When F12 Mg1 Sb2 in No. 5 is calculated with r2SCAN meta-GGA, the refractive index with the optical electric field at polar angle 9° from the z-axis and azimuthal angle 0° from the x-axis is 1.452, the refractive index n$_{b}$ (E ∥ b) is 1.460 and the refractive index with the optical electric field at polar angle 81° from the z-axis and azimuthal angle 180° from the x-axis is 1.460.